DFT results

An In atom (neighbours O at 2.17, 2.17, 2.23, 2.24, 2.27 and 2.62 Å; H at 2.00 Å; nearest metal In at 3.29 Å; 2.0 Å from the defect) at an O vacancy holding one H (charge +1; as H on metal; the missing O was bonded to 3 In; nearest metals In at 2.0 Å, In at 2.1 Å, In at 2.2 Å, In at 3.7 Å and In at 3.7 Å) in amorphous In-Ga-O with In:Ga = 3:1 was studied in HSE06 ΔSCF on r2SCAN geometries (remark: not checked against measurements; a learned potential made the glass; without the cell's charged background, about 0.2 eV higher per unit of positive charge), where its indium 3d core-level binding energy minus its mean value in the film without defects equals 0.30 eV.
Within r2SCAN ΔSCF, the Si_{Hf}–Si_{Hf} center in monoclinic hafnium dioxide (charge 0, atom: Si with 4 O at 1.65 to 1.72 Å, part of the defect) (remark: such values missed their lab check; the frozen core may make Si's shifts 10 to 20% too large) is found to have a Si 2p XPS chemical shift vs. Si on the Hf site (q = 0) of -0.16 eV, an initial-state Si 2p binding-energy shift with respect to the Si_Hf defect with charge 0 of -0.20 eV and a final-state contribution to the Si 2p core-level shift relative to Si on the Hf site in charge state 0 of 0.04 eV.
perovskite SrTiO3 with 2 Y for Ti and 1 O vacancy in 4 formula units (lowest arrangement found, stress-free, space group Pm, pseudocubic axes a ≤ b ≤ c) was studied in GGA-PBEsol (remark: the same calculation in r2SCAN+rVV10 missed its lab check; omits the quantum motion that keeps real SrTiO3 non-polar), where its soft phonon frequency for polarization along a equals 143 cm⁻¹, its ω_soft (E ∥ b) equals 220 cm⁻¹, its polar soft-mode frequency ω_SM along c equals 139 cm⁻¹, its soft-mode fraction of the ionic dielectric constant along a equals 0.15, its fractional soft-mode contribution to ε_ion along b equals 0.13 and its soft-mode share of the c-axis lattice permittivity equals 0.33.
the reaction Rh(CH3CH(CH2)CH3)Cl2* → RhCl2* + CH3CH(CH2)CH3* on Al/Rh-terminated RhAl(110) was studied in RPBE//rev-vdW-DF2, where its E_a from the adsorbed reactant equals 1.11 eV.
The reaction RuCpEt(CO)2 → RuC9H10O2* (in which the surface's Si-N bond parts; RuCpEt(CO)2 = dicarbonyl(cyclopentadienyl)(ethyl)ruthenium) at a full inhibitor layer of acetylacetone (enol) (bound by Hacac + NH2* → C5H7O2* + NH3; 3.4 per nm²), less one molecule per cell, on amorphous Si3N4 film surface with NH2 and NH site densities of 4.3 and 4.3 nm⁻², respectively (cell footprint 1.16 nm²) was studied in HSE06-D3(BJ)//r2SCAN+rVV10 (remark: not checked against measurements; its edge-sharing tetrahedra may be unusually reactive; one patch of a glass that a learned potential made; the slab has a lower form), where its transition-state energy referenced to the reactants at infinite separation equals 1.45 eV, its energy barrier with respect to the adsorbed state equals 2.24 eV, its shift of the transition-state energy by the inhibitor, inhibited less uninhibited surface, each at its best site equals 1.18 eV and its adsorbed-product state energy with respect to the isolated reactants equals 0.85 eV.
the surface reaction CH3CH(CH2)CH3_ads → CH3CH(CH)CH3_ads + H_ads on CoAl(110), Al/Co termination was studied in optB88-vdW//rev-vdW-DF2 (remark: not checked against measurements), where its Δ_rE for separately adsorbed species equals -0.38 eV.
A C atom (in C8H25N4Sn; bonded to 3 H and N; one of 8 alike) of reacted Sn(NMe2)4 (turned into C8H25N4Sn (with H from the slab, on O)) on amorphous SiO2 with 4.1 OH per nm² (coverage 0.69 per nm²) was studied in PBEsol ΔSCF on r2SCAN+rVV10 geometries (remark: its lab check passed, but had no case like this; one small patch, and a learned potential made the glass; the surface is metastable, as it has a lower form; other products may be lower), where its C 1s XPS binding energy referred to the vacuum level of the surface before adsorption and calibrated to a single measured peak equals 291.18 eV.
Within rev-vdW-DF2, AlH(CH3)2F on Al/Ir-terminated IrAl(110) (remark: this method missed its lab check; a bond is so stretched that an adsorbate may be little more than its pieces; some starts fell apart, so it may be short-lived) is found to have a formation energy referenced to solid Al and gas-phase CH4, HF and H2 of -2.69 eV.
A C atom (in C2H6Si; bonded to 3 H and Si; one of 2 alike) of the adsorbed product of the step SiMe3* → SiMe2* + Me* (earlier: SiMe3(NMe2) dissociates at its bond to NMe2) on bare Cu(111) (coverage 1.14 per nm²) was studied in r2SCAN+rVV10 (remark: the product may have lower forms), where its shortest C–H bond length equals 1.09 Å, its d_max(C–H) equals 1.10 Å, its r(C-Si) equals 1.89 Å and its height along the surface normal, measured from the adsorbate-free slab's topmost heavy atom equals 3.1 Å.
PtF adsorbed on Si-terminated PtSi(011) (axes b < a < c) was studied in r2SCAN+rVV10//rev-vdW-DF2 (remark: the same calculation in rev-vdW-DF2 missed its lab check; some starts fell apart, so it may be short-lived), where its formation energy referenced to solid Pt and gas-phase HF and H2 equals 0.22 eV.
A vacancy of Zr in ZrSiO4 (I41/amd) (charge -3, spin 1/2, about Cs symmetry, nucleus: O with 1 Si at 1.63 Å and 2 Zr at 2.13 to 2.32 Å, 2.86 Å from the atom with the most spin, mean of 2 alike) was studied in PBEsol on HSE06 geometries (remark: this charge is never the stable one; the state is in doubt; the sign means little, as η is near 1), where its ¹⁷O nuclear quadrupole coupling e²Qq/h equals 2.52 MHz.
Within HSE, a V_{Si} center in zircon-type hafnium orthosilicate (charge +1, spin 3/2, about Cs symmetry, nucleus: O with 1 Si at 1.63 Å and 2 Hf at 2.15 to 2.31 Å, 2.19 Å from the atom with the most spin) (remark: this charge is never the stable one; a lower, rearranged state exists; the state is in doubt; the ground state is unsure) is found to have a ¹⁷O isotropic hyperfine coupling constant of -27.9 MHz, an anisotropic ¹⁷O hyperfine coupling constant b (A∥ = a + 2b) of -5.55 MHz, an integrated spin magnetization in the atom's Voronoi volume of 0.099 electrons, a site-projected net spin of s character (PAW sphere) of 0.010 electrons and a p contribution to the site's PAW-sphere spin magnetisation of 0.083 electrons.